DFT results

Calculations on Au2InBi2 (P63/mmc) with r2SCAN+rVV10 yield a real part of the relative permittivity at 633 nm of -16 and an imaginary part of the dielectric function at 633 nm of 21. Calculations on Au3Ge2Sb2 (C2/m) with r²SCAN yield a real part of the relative permittivity at 633 nm of -14 and an imaginary part of the dielectric function at 633 nm of 25. With r²SCAN, we obtain for SrMg2Al2 (I4/mmm) a real part of the relative permittivity at 633 nm of -9.3 and an imaginary part of the dielectric function at 633 nm of 19. Calculations on SrAuGe (P63/mmc) with r²SCAN yield a real part of the relative permittivity at 633 nm of -6.3 and an imaginary part of the dielectric function at 633 nm of 14. With r²SCAN, we obtain for TiPd2Zn (Fm-3m) a real part of the relative permittivity at 633 nm of -0.29 and an imaginary part of the dielectric function at 633 nm of 19. With r²SCAN, we obtain for Sc4Ni2PtZn (R-3m) a real part of the relative permittivity at 633 nm of -1.2 and an imaginary part of the dielectric function at 633 nm of 9.2. Calculations on ZrNi5Sb (P4/mmm) with r²SCAN yield a real part of the relative permittivity at 633 nm of -14 and an imaginary part of the dielectric function at 633 nm of 43. Calculations on Y3Mg3CuGaAl (P-6) with r²SCAN yield a real part of the relative permittivity at 633 nm of -7.2 and an imaginary part of the dielectric function at 633 nm of 22. With r²SCAN, we obtain for CuZn2 (Cmcm) a real part of the relative permittivity at 633 nm of -10 and an imaginary part of the dielectric function at 633 nm of 6.3. With r²SCAN, we obtain for TiV2Ru (Immm) a real part of the relative permittivity at 633 nm of 9.1 and an imaginary part of the dielectric function at 633 nm of 33. With r²SCAN, we obtain for ErNi4As2 (P42/mnm) a real part of the relative permittivity at 633 nm of -2.2 and an imaginary part of the dielectric function at 633 nm of 15. Calculations on TiVRuSn (F-43m) with r²SCAN yield a real part of the relative permittivity at 633 nm of 32 and an imaginary part of the dielectric function at 633 nm of 23. With r²SCAN, we obtain for CaYPdAu (F-43m) a real part of the relative permittivity at 633 nm of -6.7 and an imaginary part of the dielectric function at 633 nm of 9.5. Calculations on Ca2GeN2 (Cmce) with r²SCAN yield a real part of the relative permittivity at 633 nm of 6.3 and an imaginary part of the dielectric function at 633 nm of 1.6. With r²SCAN, we obtain for Nb2W6Mo3 (C2/m) a real part of the relative permittivity at 633 nm of -2.5 and an imaginary part of the dielectric function at 633 nm of 27. Calculations on Zr2Zn3Al (Pmm2) with r²SCAN yield a real part of the relative permittivity at 633 nm of 3.2 and an imaginary part of the dielectric function at 633 nm of 18. With r²SCAN, we obtain for AgGa8 (I4/mmm) a real part of the relative permittivity at 633 nm of -54 and an imaginary part of the dielectric function at 633 nm of 23. Calculations on V4FeGaC2 (P-6m2) with r²SCAN yield a real part of the relative permittivity at 633 nm of -0.12 and an imaginary part of the dielectric function at 633 nm of 25. Calculations on BaPt2Ga4 (Immm) with r²SCAN yield a real part of the relative permittivity at 633 nm of -7.9 and an imaginary part of the dielectric function at 633 nm of 15. Calculations on Rh4GaSb (Cmcm) with r²SCAN yield a real part of the relative permittivity at 633 nm of -2.8 and an imaginary part of the dielectric function at 633 nm of 34. With r²SCAN, we obtain for Sc3NiGa3Sn2 (P-62m) a real part of the relative permittivity at 633 nm of 3.9 and an imaginary part of the dielectric function at 633 nm of 21. With r²SCAN, we obtain for Sr2Zn2In (Cmmm) a real part of the relative permittivity at 633 nm of -6.3 and an imaginary part of the dielectric function at 633 nm of 8.0. Calculations on Nb3V3Sb2 (Pmm2) with r²SCAN yield a real part of the relative permittivity at 633 nm of 0.53 and an imaginary part of the dielectric function at 633 nm of 32. Calculations on SrIr3Ge7 (R-3c) with r²SCAN yield a real part of the relative permittivity at 633 nm of 15 and an imaginary part of the dielectric function at 633 nm of 20. Calculations on La6RuAg5 (Cmmm) with r²SCAN yield a real part of the relative permittivity at 633 nm of 0.09 and an imaginary part of the dielectric function at 633 nm of 17. Calculations on Ru2Rh4Pt3 (C2/m) with r²SCAN yield a real part of the relative permittivity at 633 nm of -34 and an imaginary part of the dielectric function at 633 nm of 35. With r²SCAN, we obtain for Mg4Ni3In8 (P-4m2) a real part of the relative permittivity at 633 nm of -19 and an imaginary part of the dielectric function at 633 nm of 16. With r²SCAN, we obtain for Y2Co3Ge (P63/mmc) a real part of the relative permittivity at 633 nm of -0.83 and an imaginary part of the dielectric function at 633 nm of 24. Calculations on Sc2Pt4GaSi3 (P-4m2) with r²SCAN yield a real part of the relative permittivity at 633 nm of 1.1 and an imaginary part of the dielectric function at 633 nm of 15. With r²SCAN, we obtain for Ca2MgIn5 (I4/mmm) a real part of the relative permittivity at 633 nm of -26 and an imaginary part of the dielectric function at 633 nm of 16. Calculations on VCr2Mn (I4/mmm) with r²SCAN yield a real part of the relative permittivity at 633 nm of 16 and an imaginary part of the dielectric function at 633 nm of 29. With r²SCAN, we obtain for Sc3Zr3RuTe2 (P-62m) a real part of the relative permittivity at 633 nm of -2.6 and an imaginary part of the dielectric function at 633 nm of 20.